Calculated properties

| compound | space group | system | theory | remark | result |
|---|---|---|---|---|---|
| a-InGaZnO4 with 6.9 surface OH sites per nm² | - | band of the Si-H stretch of SiH3 bonded to O (the highest in wavenumber of 3 such; one mode per cell) at the reacting site before the step O-SiH3* + H2O → O-SiH2(OH)* + H2 (earlier: SiH3(NiPr2) binds at O-H and loses NiPr2 as HNiPr2), 1.2 nm² supercell | rev-vdW-DF2 | such values missed their lab check in r2SCAN+rVV10; one small patch, and a learned potential made the glass | vibrational frequency in the harmonic approximation 2162 cm^-1 |
| α-cristobalite SiO2(101) with 4.9 single silanols per nm² | - | band of the S-H stretch of SH bonded to Hf (one mode per cell) at the reacting site after the step O-HfI3* + H2S → O-HfI2(SH)* + HI (earlier: HfI4 binds at O-H and loses I as HI), 1.6 nm² cell | DFT (PBEsol) | such values missed their lab check in r2SCAN+rVV10; the product may have lower forms | vibrational frequency in the harmonic approximation 2564 cm^-1 |
| monoclinic HfO2 | P21/c | Si on Hf's site next to a vacancy of Hf, charge -3, C1 symmetry, local vibrational mode: the 3rd highest of 3, mainly a stretch of O-Si | DFT (r2SCAN) | its lab check passed, but had no case like this; may lie within the host's longitudinal optical band | vibrational frequency in the harmonic approximation 863 cm^-1; harmonic frequency with the defect's ²⁸Si replaced by ³⁰Si 857 cm^-1; ¹⁸O-labelled mode wavenumber in the harmonic approximation (label replacing one ¹⁶O at 1.66 Å from the Si of the defect) 834 cm^-1 |
| alpha-aluminium oxide | R-3c | F_O–C_O complex, charge -3, C1 symmetry, local vibrational mode: the highest of 2 | HSE06 at r2SCAN's lattice | its lab check passed, but had no case like this | harmonic frequency calculated in the 80-atom host supercell with one k-point 1006 cm^-1 |
| uncovered (0001) face of ruthenium | - | gain peak (mostly the symmetric C-H stretch of CH3 bonded to Al) in the infrared difference spectrum (after less before, reacting groups only, field normal to the surface, 20 cm-1 line width) of the step AlMe2(OiPr) → AlMe(OiPr)* + Me*, 1.0 nm² supercell | r2SCAN+rVV10 | such values missed their lab check in r2SCAN+rVV10; the product may have lower forms | vibrational frequency in the harmonic approximation 2997 cm^-1 |
| 4H-SiC(0001), with one H on each top Si atom | - | band of the rock of CH3 bonded to N (mixed with the antisymmetric N-C stretch of CH3 bonded to N; the 3rd highest in wavenumber of 3 such; 6 modes per cell) at the reacting site after the step Si-H* + Hf(NMe2)4 → Si-Hf(NMe2)3* + HNMe2, 1.0 nm² cell | DFT (PBEsol) | the product may have lower forms | harmonic freq. (intensity-weighted avg.) 1035 cm^-1 |
| CuAu-I ordered In0.5Ga0.5As | P-4m2 | Vac_Ga–S_As complex, In and Ga in alternate (001) planes (the real alloy is mostly random), charge -2, Cs symmetry, local vibrational mode: the 2nd highest of 2 | HSE06 at r2SCAN's lattice | - | harmonic frequency calculated in the 64-atom host supercell with one k-point 287 cm^-1 |
| β-Si3N4(0001) with surface densities of 6.0 nm⁻² for NH2 and 6.0 nm⁻² for NH | - | band of the Si-N stretch of NH2 bonded to Si (2 modes per cell) at the reacting site after the step N-H* + Si(nPr)(OMe)3 → N-Si(nPr)(OMe)2* + MeOH, 1.5 nm² supercell | DFT (PBEsol) | such values missed their lab check in r2SCAN+rVV10; the product may have lower forms | harmonic freq. (intensity-weighted avg.) 833 cm^-1 |
| H-saturated Si(100)-2×1 (two H per dimer, one on each Si) | - | band of the bend of SiH bonded to three Si (8 modes per cell) at the reacting site before the step Si-H* + Hf(OMe)4 → Si-Hf(OMe)3* + MeOH, 1.2 nm² supercell | r2SCAN+rVV10 | - | harmonic freq. (intensity-weighted avg.) 620 cm^-1; harmonic vibrational frequency upon H-to-D isotopic substitution 457 cm^-1 |
| wurtzite GaN | P63mc | P on N's site next to a vacancy of Ga, charge -3, Cs symmetry, local vibrational mode: the highest of 3, in a phonon gap | RPBE at r2SCAN's lattice | its lab check passed, but had no case like this | vibrational frequency in the harmonic approximation 415 cm^-1 |
| uncovered (111) face of iridium | - | band of the bend of CH bonded to two C and Ru (mixed with the C-C stretch of CH bonded to two C and Ru; the 3rd highest in wavenumber of 5 such; 5 modes per cell) at the reacting site after the step Ru(EtCp)2 → C14H17Ru* + H* (Ru(EtCp)2 dissociates at a C-H bond of an ethyl's CH3), 1.0 nm² supercell | rev-vdW-DF2 | such values missed their lab check in r2SCAN+rVV10; the product may have lower forms | harmonic freq. (intensity-weighted avg.) 1027 cm^-1 |
| monoclinic zirconium oxide | P21/c | La_Zr–C_O complex, charge +3, at a 3-fold site of O, C1 symmetry, local vibrational mode: the 3rd highest of 3 | PBEsol at r2SCAN's lattice | its lab check passed, but had no case like this; the structure may be metastable in r2SCAN | vibrational frequency in the harmonic approximation 833 cm^-1 |
| 2H-molybdenum(IV) sulfide | - | P_S–C_S complex, 2H polytype, at the measured lattice, charge -1, C3v symmetry, local vibrational mode: the highest of 2, 2-fold degenerate | DFT (r2SCAN) | - | vibrational frequency in the harmonic approximation 706 cm^-1; harmonic frequency from the reduced set of displacements used to compare functionals 709 cm^-1; harmonic frequency with ¹³C substituted for ¹²C at the defect C atom 681 cm^-1 |
| ordered Hf0.5Zr0.5O2 | Pc | H_i–La_Hf complex, polar orthorhombic phase, Hf and Zr in alternate (001) planes, charge -2, C1 symmetry, local vibrational mode: the highest of 3 | HSE06 at r2SCAN's lattice | - | vibrational frequency in the harmonic approximation 1477 cm^-1 |
| ZB ZnS(110) at a coverage of 1 H2S per top-layer Zn (2/3 as H2S*, 1/3 as SH* + H*) | - | band of the S-H stretch of SH bonded to Zn (one mode per cell) at the reacting site before the step S-H* + MoO2Cl2 → S-MoO2Cl* + HCl, 1.2 nm² supercell | rev-vdW-DF2 | - | vibrational frequency in the harmonic approximation 2551 cm^-1 |
| 2H-aluminium nitride | - | C_N–Be_Al complex, charge +4, C1 symmetry, local vibrational mode: the 2nd highest of 3, shared by the defect's Be and C | DFT (r2SCAN) | - | vibrational frequency in the harmonic approximation 1079 cm^-1; harmonic frequency calculated in the 72-atom host supercell with one k-point 1061 cm^-1; harmonic frequency with ¹³C substituted for ¹²C at the defect C atom 1058 cm^-1 |